Computed values

DFT (LDA) predicts that InScAl2O6 in Cm (remark: doubtful: it includes the strain energy of another functional's geometry) has an energy of formation of -3.1 eV per atom. DFT (LDA) gives MoNi2Zn in P4/mmm (remark: doubtful: it includes the strain energy of another functional's geometry) an energy of formation of -0.2 eV per atom.